Sn_4 cluster on 1L-MoTe₂, adsorption only, no surface reaction | HSE06+D3(BJ)//r²SCAN+rVV10 (remark: the same calculation in r2SCAN+rVV10 missed its lab check; the program warned about an electronic state) | energy of the heaped or upright form less the flat-lying form: 0.85 eV
aqueous-phase process [Ce(H₂O)₈]³⁺ + C₂H₄O₇P₂⁴⁻ → [Ce(C₂H₄O₇P₂)(H₂O)₄]⁻ + 4 H₂O, ligand, in any protonation state: 1-hydroxyethane-1,1-diphosphonate | ωB97M-V/SMD//B3LYP-D4 with 12 explicit outer waters (remark: this method missed its lab check; the method's mean absolute error on like measurements is 2.5 log units) | log10 of the binding constant at 25 °C: 16.6 | standard Gibbs energy of reaction at 25 °C: -94.6 kJ/mol
MgZnSe2 (P-4m2), interstitial Ar, an ordered alloy | r²SCAN+rVV10 with HSE06 band edges (remark: the carriers may be the host's own; a lower state may be missing; such peaks were too low in GaN) | emission peak if radiative (electron capture at charge +2): 0.73 eV
CH₂C(CH)N adsorbed on Al/Cu-terminated θ-CuAl₂(101) | rev-vdW-DF2 | net Bader charge on the adsorbate: -2.81 e | work function change on adsorption (one adsorbate per 1.41 nm²): -0.24 eV | highest harmonic wavenumber of the adsorbate: 3056 cm-1
OH-terminated m-HfO₂(001) (7.6 bridging OH nm⁻²), Hf atom (in C7H12HfNO; bonded to O, N and 5 C, and to 3 O of the surface) of the adsorbed product of the step O-Hf(C5H5)(NMe2)2* + H2O → O-Hf(C5H5)(NMe2)(OH)* + HNMe2 (earlier: HfCp(NMe2)3 binds at O-H and loses NMe2 as HNMe2), surface coverage 0.95 nm⁻² | r²SCAN+rVV10 (remark: the product may have lower forms) | bond length Hf-O: 2.15 Å | bond length Hf-N: 2.40 Å | shortest bond length Hf-C: 2.52 Å | longest bond length Hf-C: 2.58 Å | shortest bond length Hf-O (to the surface): 2.04 Å | longest bond length Hf-O (to the surface): 2.17 Å
reaction SiH₄* → SiH₃* + H* on Si-terminated PtSi(011) (axes b < a < c) precovered with 17.7 Pt per nm², lateral cell area: 1.58 nm² | harmonic transition-state theory on r²SCAN+rVV10//rev-vdW-DF2 (remark: the same calculation in rev-vdW-DF2 missed its lab check on clean surfaces' barriers; the saddle has no imaginary mode on a rigid slab) | log10 of the reaction probability per collision from the gas (300 °C): -0.2
tetragonal Os₂Al₃ (I4/mmm), isolated 0.88 nm thick (110) slab, 4-layer slab | PBEsol + non-self-consistent spin-orbit coupling on rescaled r²SCAN geometries | density of states at the Fermi level: 0.879 states/(eV atom)
inward diffusion of H at the ferromagnetic Ni(111) surface, weakest-bound adatom at 10.5 H/nm² coverage (5 per cell), other adatoms staying on the surface, most stable surface site → most stable site within 2.15 Å below the surface, tunneling neglected | rev-vdW-DF2 + harmonic transition-state theory (remark: not checked against measurements) | log10 of the rate constant in s⁻¹ (200 °C): 4.0 | log10 of the rate constant in s⁻¹ (300 °C): 5.6 | log10 of the rate constant in s⁻¹ (400 °C): 6.7
amorphous GaZnO_x (Ga/Zn = 1/5), O atom (bonded to 1 Ga and 3 Zn; 3.60 Å from the defect) at an O vacancy holding one H (charge -1; as H on metal; the missing O was bonded to 4 Zn; nearest metals Zn at 1.6 Å, Zn at 1.8 Å, Zn at 2.1 Å, Zn at 2.3 Å and Zn at 3.1 Å) | HSE06 on r²SCAN geometries (remark: such values missed their lab check; a learned potential made the glass; it may ionize in a larger cell; metals trap two of the electrons, and in HSE06 such forms are almost never as stable as charge +1) | quadrupole coupling C_Q of ¹⁷O: 3.82 MHz
rhombohedral LaAlO₃, interstitial nitrogen (Nᵢ) | G₀W₀@r²SCAN + r²SCAN relaxation energies (remark: a lower state may be missing; r2SCAN misplaces the host's 4f levels; a charge may not be stable; the host's gap may be too narrow; not converged with the cell's size; not checked against measurements) | transition level above valence band (+2/+1): 1.82 eV
gaseous IrCl4, name: iridium tetrachloride | binary-encounter-Bethe (BEB) theory on G0W0 levels//ωB97X-D3(BJ) (remark: not checked against measurements) | total electron-impact ionization cross section at 12 eV: 0.331 Å² | total electron-impact ionization cross section at 15 eV: 2.77 Å² | total electron-impact ionization cross section at 20 eV: 7.53 Å² | total electron-impact ionization cross section at 30 eV: 13.7 Å² | total electron-impact ionization cross section at 50 eV: 18.5 Å² | total electron-impact ionization cross section at 70 eV: 19.3 Å²
InP (F-43m), S on P's site at the In core of the Lomer edge dislocation, Burgers vector 1/2⟨110⟩, line along ⟨110⟩, glide plane (001), core structure: 5/7 ring, one defect per 16.7 Å of line | DFT-r2SCAN (remark: this method missed its lab check in Si; includes the potential of a charged line, which depends on the cell; the crystal between the cell's cores is strongly sheared) | binding energy to the dislocation (positive if they attract, charge +1): 0.85 eV
MoOCl₄ + HBr → Mo(OH)BrCl₄ (addition, gas phase) | r²SCAN-D4//ωB97X-D3(BJ) (remark: not checked against measurements) | activation enthalpy at 298 K (from separated reactants, singlet path): 79.1 kJ/mol
α-cristobalite SiO₂(101) with a single-silanol density of 4.9 nm⁻², band of the Si-O stretch of OH bonded to Si (mixed with the rock of CH3 bonded to C; motion of the slab's own bonds; the higher in wavenumber of 2 such; 2 modes per cell) at the reacting site after the step O-SiMe3* + ZnEt2 → O-ZnEt* + SiMe3Et (earlier: SiMe3(NMe2) binds at O-H and loses NMe2 as HNMe2), A_cell = 1.6 nm² | rev-vdW-DF2 (remark: not checked against measurements; the product may have lower forms) | infrared intensity (per cell, field normal to the surface): 29 km/mol
amorphous InZnO_x (In/Zn = 1/3), Zn atom (bonded to 3 O; to 4 O without the defect; 4.00 Å from the defect) at an O vacancy holding one H (charge +1; as H on metal; the missing O was bonded to 1 In and 3 Zn; nearest metals In at 1.8 Å, Zn at 2.1 Å, Zn at 2.2 Å, Zn at 2.2 Å and In at 3.3 Å) | LAK on r²SCAN geometries (remark: such values missed their lab check; a learned potential made the glass) | quadrupole coupling C_Q of ⁶⁷Zn: 41.9 MHz
hydrolytic cleavage of the hafnium–oxygen bond of the HfO₂ model compound Hf(OH)₃-OHf(OH)₃ by H2O in an aqueous medium, 1 extra explicit H2O, pure water, hydrolysis | LC-ωPBE-D3(BJ)/SMD//B3LYP-D4 (remark: this method missed its lab check; the change with temperature is unreliable; the metal has fewer neighbors than in many solids, so may react far more easily than its film; the metal may hold too few waters; ωB97M-V's barriers on metals are below measured ones; forms with a further bridge, which can be much lower, were left out) | log10 of the Eyring rate per bond in s⁻¹ (80 °C, in pure water): 6.0 | log10 of the Eyring rate per bond in s⁻¹ (160 °C, in pure water): 7.3
fluorinated wurtzite ZnO(0001), with 5.6 bridging F per nm², Si atom (in C3H9Si; bonded to 3 C, and to F of the surface) of reacted SiMe3Cl (split into C3H9FSi (with F from the slab, with no bond to the surface) and Cl (on Zn)), surface coverage 0.92 nm⁻² | PBEsol ΔSCF on r²SCAN+rVV10 geometries (remark: not checked against measurements; the slab has an unscreened polarization field; other products may be lower) | core-level Si 2p3/2 binding-energy shift (relative to Si bonded to 3 C and Cl in gaseous SiMe3Cl): 0.06 eV
a single Al adatom on Ru(0001) under 1.5% of biaxial compression | DFT-PBEsol (remark: not checked against measurements) | hopping diffusion barrier in the easiest direction: 0.154 eV
gaseous SiHMe2Cl, name: chlorodimethylsilane | binary-encounter-Bethe (BEB) theory on G0W0 levels//ωB97X-D3(BJ) (remark: this method missed its lab check) | peak total electron-impact ionization cross section: 13.4 Å²
β-Ga2O3 (C2/m), Ca on Ga's site next to a vacancy of O, charge +3, spin 1, on the Ga site with 4 O at a mean 1.84 Å and the O site with 3 Ga at a mean 1.91 Å, about C1 symmetry, nucleus: O with 2 Ga at 1.91 to 2.07 Å and 1 Ca at 2.37 Å, with the most spin, mean of 2 alike | r²SCAN on HSE06 geometries (remark: in a test radical the isotropic part was over 25% off the all-electron value) | isotropic ¹⁷O hyperfine coupling a: -49.5 MHz | axial ¹⁷O hyperfine coupling b (A∥ = a + 2b): -57.3 MHz
Al(111) with no preadsorbed species, band of the C-O stretch of CO bonded to Ru (the lower in wavenumber of 2 such; one mode per cell) at the reacting site after the step Ru(dmbd)(CO)3 → Ru(dmbd)(CO)2* + CO* (dmbd = 2,3-dimethylbutadiene), A_cell = 1.1 nm² | rev-vdW-DF2 (remark: such values missed their lab check in r2SCAN+rVV10; the product may have lower forms) | harmonic wavenumber: 1903 cm-1
TiN(001)/a-Ta₂O₅/TiN(001) stack, mean line of the regular N atoms inside the electrode in a stack | LAK ΔSCF on r²SCAN geometries (remark: one small model of the interface) | core-level N 1s binding energy (from the Fermi level, calibrated to one measured line): 397.10 eV
Hf-doped BaZrO₃ perovskite (6 Hf replacing Zr per 8 f.u.), one quasi-random cell, stress-free, space group Pmma, pseudocubic axes a ≤ b ≤ c | DFT (LDA) (remark: the same calculation in PBEsol on the r2SCAN+rVV10 structure missed its lab check; its symmetry isn't settled) | optical permittivity along a: 4.78 | optical permittivity along b: 4.78 | optical permittivity along c: 4.82
4H-SiC, titanium–arsenic defect pair (TiSi–AsSi), 4H polytype, charge 0, spin 1/2, on the hexagonal site of Si and the quasi-cubic site of Si, about Cs symmetry, nucleus: Si with 4 C at 1.84 to 1.91 Å, 3.0 Å from the atom with the most spin | DD-PBE0 on HSE06 geometries (remark: the isotropic part lacks core polarization) | isotropic ²⁹Si hyperfine coupling a: -49.0 MHz | axial ²⁹Si hyperfine coupling b (A∥ = a + 2b): -1.38 MHz
amorphous InZnO_x (In/Zn = 1/5), Zn atom (bonded to 4 O; to 5 O without the defect; 3.90 Å from the defect) at interstitial H (charge -1; as H on metal; nearest metals Zn at 1.7 Å, Zn at 1.7 Å, Zn at 2.6 Å, In at 2.6 Å and In at 3.3 Å) | LAK on r²SCAN geometries (remark: such values missed their lab check; a learned potential made the glass; usually not the lowest form at this charge) | quadrupole coupling C_Q of ⁶⁷Zn: -14.7 MHz
added Rh atom in a-Ta₂N, optimized from starting points in the largest free-volume pockets, avg. over sites | PBEsol on r²SCAN geometries (remark: not checked against measurements; a learned potential made the glass; an estimate, as the glass settled further at some sites) | solution energy (against bulk Rh): -0.62 eV
the aqueous half-reaction [TeOF2(OH)3]⁻ + 2 H⁺ + 2 e⁻ ⇌ [TeF2(OH)3]⁻ + H2O | r²SCAN-D4/SMD//B3LYP-D4 with 12 explicit outer waters (remark: the method's mean absolute error on like measurements is 0.30 V) | standard reduction potential vs SHE: 1.01 V
In-Ga-Zn oxide (amorphous, 3:2:1 metal atomic ratio), Ga atom (bonded to 5 O at 1.89 to 2.07 Å), non-defective cell, melt-quench realization 8 | HSE06 on r²SCAN geometries (remark: such values missed their lab check; a learned potential made the glass) | quadrupole coupling C_Q of ⁷¹Ga: 6.8 MHz
Si(100)-2×1 with both atoms of every dimer capped by a single H, reaction Si-H* + Cu(hfac)2 → Si-Cu(hfac)* + Hhfac (ligand exchange on a hydrogen-ended surface), lateral cell area of 1.18 nm² | r²SCAN+rVV10 (remark: not checked against measurements) | adsorption energy before reaction (negative if bound): -0.86 eV | reaction energy (from the separated reactants to the separated products): 0.48 eV | reaction energy (from the separated reactants to the separated products, at the best site found): 0.23 eV | reaction energy (from the separated reactants to the adsorbed products, before desorption): -0.28 eV | desorption energy of the gaseous product: 0.76 eV
zinc-blende GaAs (F-43m), Ga on As's site next to Mg on Ga's site, charge -1 | DFT-r2SCAN | Bader charge of Ga (mean over 3 atoms 5.2 Å from the defect's centre): 0.66 e
cubic Sc2O3 (Ia-3), Ca on Sc's site, on the 8a site with 6 O neighbours at a mean 2.12 Å, with the pure elements as reservoirs | rev-vdW-DF2 with HSE06 band edges (remark: not checked against measurements) | formation energy with Fermi level in mid gap: 2.17 eV | most stable charge with Fermi level in mid gap: -1 e
the reaction RhH(PF3)4* → Rh(PF3)4* + H* on Rh(111) precovered with 1.9 PF3 per nm², 1.57 nm² cell | RPBE//rev-vdW-DF2 | energy of the transition state relative to the gas-phase reactant: 1.21 eV